Relaxed structures from a DFT study of the reaction F* + H* → HF(g) (recombinative desorption) at the two atoms of one dimer (Si-F and Si-H) on otherwise Cl-covered Si(001)-2×1

They can include metastable forms, forms that only their symmetry keeps from distorting, and reference structures, such as a clean host or a free molecule. Many lattices were held, and may come from another functional. Learned potentials proposed many of the starting structures, and made any amorphous part.

A slab (14 Cl, 1 F, 33 H and 112 Si atoms), relaxed in r2SCAN+rVV10 with the first 64 atoms held:
160
Lattice="15.3748 0 0 0 15.3748 0 0 0 25" pbc="T T F"
H 1.922 0.789 6
H 5.766 0.789 6
H 9.609 0.789 6
H 13.453 0.789 6
H 1.922 3.055 6
H 5.766 3.055 6
H 9.609 3.055 6
H 13.453 3.055 6
H 1.922 4.633 6
H 5.766 4.633 6
H 9.609 4.633 6
H 13.453 4.633 6
H 1.922 6.899 6
H 5.766 6.899 6
H 9.609 6.899 6
H 13.453 6.899 6
H 1.922 8.476 6
H 5.766 8.476 6
H 9.609 8.476 6
H 13.453 8.476 6
H 1.922 10.742 6
H 5.766 10.742 6
H 9.609 10.742 6
H 13.453 10.742 6
H 1.922 12.32 6
H 5.766 12.32 6
H 9.609 12.32 6
H 13.453 12.32 6
H 1.922 14.586 6
H 5.766 14.586 6
H 9.609 14.586 6
H 13.453 14.586 6
Si 1.922 1.922 6.968
Si 5.766 1.922 6.968
Si 9.609 1.922 6.968
Si 13.453 1.922 6.968
Si 1.922 5.766 6.968
Si 5.766 5.766 6.968
Si 9.609 5.766 6.968
Si 13.453 5.766 6.968
Si 1.922 9.609 6.968
Si 5.766 9.609 6.968
Si 9.609 9.609 6.968
Si 13.453 9.609 6.968
Si 1.922 13.453 6.968
Si 5.766 13.453 6.968
Si 9.609 13.453 6.968
Si 13.453 13.453 6.968
Si 0 1.922 8.327
Si 3.844 1.922 8.327
Si 7.687 1.922 8.327
Si 11.531 1.922 8.327
Si 0 5.766 8.327
Si 3.844 5.766 8.327
Si 7.687 5.766 8.327
Si 11.531 5.766 8.327
Si 0 9.609 8.327
Si 3.844 9.609 8.327
Si 7.687 9.609 8.327
Si 11.531 9.609 8.327
Si 0 13.453 8.327
Si 3.844 13.453 8.327
Si 7.687 13.453 8.327
Si 11.531 13.453 8.327
Si 3.875 0 9.682
Si 7.658 0 9.684
Si 11.56 0 9.683
Si 15.343 0 9.683
Si 3.875 3.843 9.682
Si 7.655 3.843 9.681
Si 11.561 3.843 9.682
Si 15.342 3.844 9.682
Si 3.875 7.687 9.682
Si 7.656 7.687 9.681
Si 11.562 7.687 9.68
Si 15.343 7.687 9.681
Si 3.875 11.531 9.682
Si 7.656 11.532 9.681
Si 11.561 11.531 9.682
Si 15.342 11.531 9.682
Si 1.922 0 10.959
Si 9.61 0 10.966
Si 1.921 3.843 10.958
Si 9.607 3.844 10.958
Si 1.922 7.687 10.958
Si 9.609 7.687 10.955
Si 1.922 11.531 10.958
Si 9.607 11.53 10.958
Si 5.766 0 11.116
Si 13.451 0 11.116
Si 5.765 3.844 11.115
Si 13.451 3.844 11.116
Si 5.765 7.687 11.115
Si 13.452 7.688 11.114
Si 5.765 11.53 11.115
Si 13.451 11.53 11.116
Si 1.922 1.922 12.279
Si 9.61 1.925 12.284
Si 1.923 5.765 12.278
Si 9.612 5.767 12.275
Si 1.923 9.609 12.278
Si 9.612 9.608 12.275
Si 9.61 13.449 12.284
Si 1.922 13.452 12.279
Si 5.766 1.923 12.512
Si 13.451 1.922 12.512
Si 5.767 5.766 12.511
Si 13.449 5.767 12.511
Si 5.767 9.609 12.511
Si 13.45 9.608 12.512
Si 5.766 13.452 12.512
Si 13.451 13.452 12.512
Si 0.092 1.922 13.758
Si 3.75 1.922 13.76
Si 7.78 1.924 13.764
Si 11.439 1.925 13.768
Si 0.092 5.765 13.756
Si 3.75 5.765 13.759
Si 7.783 5.769 13.758
Si 11.434 5.776 13.76
Si 0.093 9.609 13.756
Si 3.75 9.609 13.759
Si 7.783 9.605 13.758
Si 11.433 9.599 13.759
Si 11.439 13.45 13.767
Si 0.092 13.453 13.759
Si 3.75 13.453 13.76
Si 7.78 13.45 13.764
Si 0.711 0 14.97
Si 3.13 0 14.971
Si 8.397 0 14.972
Si 10.817 0 14.973
Si 0.71 3.844 14.968
Si 3.129 3.844 14.971
Si 8.401 3.849 14.97
Si 10.819 3.854 14.97
Si 0.711 7.687 14.967
Si 3.132 7.687 14.972
Si 8.419 7.687 14.972
Si 10.833 7.687 14.995
Si 0.711 11.531 14.969
Si 3.13 11.531 14.97
Si 8.401 11.525 14.969
Si 10.819 11.521 14.969
H 11.357 7.688 16.389
F 7.836 7.686 16.468
Cl 0.007 0.001 16.904
Cl 3.832 0 16.905
Cl 7.691 -0.001 16.905
Cl 11.518 -0.001 16.907
Cl 0.006 3.844 16.902
Cl 3.827 3.841 16.906
Cl 7.698 3.886 16.904
Cl 11.511 3.899 16.91
Cl 3.855 7.687 16.899
Cl 15.359 7.687 16.895
Cl 0.008 11.531 16.904
Cl 3.83 11.532 16.905
Cl 7.699 11.486 16.904
Cl 11.513 11.475 16.909

A slab (14 Cl, 1 F, 33 H and 112 Si atoms), relaxed in r2SCAN+rVV10 with the first 64 atoms held:
160
Lattice="15.3748 0 0 0 15.3748 0 0 0 25" pbc="T T F"
H 1.922 0.789 6
H 5.766 0.789 6
H 9.609 0.789 6
H 13.453 0.789 6
H 1.922 3.055 6
H 5.766 3.055 6
H 9.609 3.055 6
H 13.453 3.055 6
H 1.922 4.633 6
H 5.766 4.633 6
H 9.609 4.633 6
H 13.453 4.633 6
H 1.922 6.899 6
H 5.766 6.899 6
H 9.609 6.899 6
H 13.453 6.899 6
H 1.922 8.476 6
H 5.766 8.476 6
H 9.609 8.476 6
H 13.453 8.476 6
H 1.922 10.742 6
H 5.766 10.742 6
H 9.609 10.742 6
H 13.453 10.742 6
H 1.922 12.32 6
H 5.766 12.32 6
H 9.609 12.32 6
H 13.453 12.32 6
H 1.922 14.586 6
H 5.766 14.586 6
H 9.609 14.586 6
H 13.453 14.586 6
Si 1.922 1.922 6.968
Si 5.766 1.922 6.968
Si 9.609 1.922 6.968
Si 13.453 1.922 6.968
Si 1.922 5.766 6.968
Si 5.766 5.766 6.968
Si 9.609 5.766 6.968
Si 13.453 5.766 6.968
Si 1.922 9.609 6.968
Si 5.766 9.609 6.968
Si 9.609 9.609 6.968
Si 13.453 9.609 6.968
Si 1.922 13.453 6.968
Si 5.766 13.453 6.968
Si 9.609 13.453 6.968
Si 13.453 13.453 6.968
Si 0 1.922 8.327
Si 3.844 1.922 8.327
Si 7.687 1.922 8.327
Si 11.531 1.922 8.327
Si 0 5.766 8.327
Si 3.844 5.766 8.327
Si 7.687 5.766 8.327
Si 11.531 5.766 8.327
Si 0 9.609 8.327
Si 3.844 9.609 8.327
Si 7.687 9.609 8.327
Si 11.531 9.609 8.327
Si 0 13.453 8.327
Si 3.844 13.453 8.327
Si 7.687 13.453 8.327
Si 11.531 13.453 8.327
Si 3.875 0 9.685
Si 7.658 0.001 9.686
Si 11.555 0.002 9.688
Si 15.342 0 9.682
Si 3.871 3.842 9.679
Si 7.656 3.84 9.675
Si 11.571 3.837 9.673
Si 15.34 3.845 9.685
Si 3.872 7.69 9.679
Si 7.664 7.689 9.679
Si 11.573 7.693 9.675
Si 15.343 7.688 9.682
Si 3.874 11.53 9.687
Si 7.653 11.533 9.681
Si 11.553 11.53 9.688
Si 15.333 11.528 9.688
Si 9.617 3.829 10.933
Si 9.623 7.705 10.947
Si 9.602 0.005 10.979
Si 1.92 3.843 10.958
Si 1.922 7.688 10.958
Si 1.917 11.53 10.958
Si 9.596 11.531 10.967
Si 1.92 15.373 10.959
Si 5.769 -0.001 11.122
Si 13.45 -0.001 11.116
Si 5.765 3.837 11.106
Si 13.449 3.853 11.125
Si 5.767 7.696 11.102
Si 13.457 7.69 11.119
Si 5.769 11.528 11.124
Si 13.44 11.518 11.13
Si 9.691 5.759 12.216
Si 1.918 1.921 12.277
Si 9.604 1.937 12.297
Si 1.925 5.765 12.278
Si 1.916 9.608 12.279
Si 9.628 9.61 12.298
Si 1.918 13.451 12.279
Si 9.607 13.451 12.291
Si 5.762 1.926 12.518
Si 13.451 1.923 12.508
Si 5.757 5.77 12.478
Si 13.437 5.777 12.526
Si 5.773 9.6 12.523
Si 13.42 9.596 12.538
Si 5.768 13.45 12.521
Si 13.447 13.451 12.511
Si 7.824 5.769 13.621
Si 0.09 1.922 13.759
Si 3.745 1.92 13.759
Si 7.767 1.93 13.794
Si 11.442 1.927 13.768
Si 0.092 5.769 13.754
Si 3.757 5.766 13.758
Si 11.427 5.87 13.787
Si 11.409 9.515 13.815
Si 0.083 9.605 13.758
Si 3.748 9.61 13.757
Si 7.785 9.603 13.797
Si 7.781 13.447 13.779
Si 11.439 13.442 13.77
Si 0.088 13.451 13.759
Si 3.747 13.452 13.76
Si 8.689 7.641 14.735
Si 8.457 3.909 14.879
Si 10.87 3.89 14.938
Si 0.707 -0.001 14.97
Si 8.406 0 14.987
Si 10.825 -0.001 14.976
Si 0.709 3.848 14.966
Si 3.129 3.844 14.966
Si 0.713 7.687 14.971
Si 3.133 7.688 14.966
Si 0.706 11.527 14.969
Si 3.125 11.53 14.97
Si 8.431 11.527 14.989
Si 10.85 11.497 14.967
Si 3.125 15.373 14.971
Si 10.986 7.676 15.285
F 7.783 7.234 16.498
H 7.752 6.264 16.676
Cl 0.003 0.002 16.904
Cl 3.834 0.001 16.904
Cl 7.709 0.034 16.927
Cl 11.523 0.007 16.912
Cl 0.005 3.844 16.901
Cl 3.842 3.842 16.902
Cl 11.486 3.898 16.907
Cl 7.722 4.33 16.851
Cl 0.001 7.682 16.904
Cl 3.875 7.683 16.894
Cl 0.008 11.53 16.905
Cl 3.834 11.529 16.903
Cl 7.723 11.496 16.926
Cl 11.527 11.512 16.915
